Simulation summary

Crystal  Case  Functional  Remark  Result
solid C12H24B2O4 (SMILES CC1(C)OB(B2OC(C)(C)C(C)(C)O2)OC1(C)C)  ordered representation of a disordered molecular crystal, in space group P21/c, primitive cell containing 2 formula units  PBE0-D4//rev-vdW-DF2  the same calculation in rev-vdW-DF2 missed its lab check on differences between like compounds  sublimation energy at 0 K without ZPE 92.3 kJ/mol; enthalpy change on sublimation at 298 K 88.2 kJ/mol; D4 vdW part of the vibrationless sublimation energy 98.1 kJ/mol
sublimation Ga2(C12H27O4Si)2(Me)4(s) → Ga2(C12H27O4Si)2(Me)4(g) (C12H27O4Si has SMILES CC(C)(C)O[Si]([O-])(OC(C)(C)C)OC(C)(C)C)  molecular crystal, space group Pnn2, 2 formula units per primitive cell, hypothetical packing copied from the Al analogue  rev-vdW-DF2  this method missed its lab check on differences between like compounds; this functional's sublimation energies depend on the pseudopotentials  sublimation energy at 0 K without ZPE 160.1 kJ/mol; enthalpy of sublimation at 298 K, estimated as the static sublimation energy minus 2RT 155.1 kJ/mol; energy required to separate the crystal into isolated molecules frozen at their crystal geometry 167.9 kJ/mol; energy of the gas-phase optimised molecule relative to the isolated molecule in its crystal conformation -7.8 kJ/mol
solid Pt(cod)(C4F9)2 (C4F9 has SMILES F[C-](F)C(F)(F)C(F)(F)C(F)(F)F)  molecular crystal, space group P-1, 4 formula units per primitive cell  PBE0-D4//rev-vdW-DF2  the same calculation in rev-vdW-DF2 missed its lab check on differences between like compounds  sublimation energy at 0 K without ZPE 113.0 kJ/mol; enthalpy of sublimation at 298 K, estimated as the static sublimation energy minus 2RT 108.1 kJ/mol; D4 vdW part of the vibrationless sublimation energy 111.5 kJ/mol
solid Hf(C8H16NO)4 (C8H16NO has SMILES CC(C)N=C([O-])C(C)(C)C)  molecular crystal, space group Cc, 2 formula units per primitive cell, hypothetical packing copied from the Zr analogue  rev-vdW-DF2  this method missed its lab check on differences between like compounds; this functional's sublimation energies depend on the pseudopotentials  sublimation energy at 0 K without ZPE 162.3 kJ/mol; enthalpy change on sublimation at 298 K 158.8 kJ/mol; energy required to separate the crystal into isolated molecules frozen at their crystal geometry 169.1 kJ/mol; energy of the gas-phase optimised molecule relative to the isolated molecule in its crystal conformation -6.7 kJ/mol